According to EV93, an ultrathin sheet of stannous selenide (#11) (4 layers) (remark: doubtful: the cells may differ in a second way, such as a distortion that only some of them made, so their differences needn't come from the stated change) has a hole eff. mass (directional harmonic avg.) of 0.166 mₑ.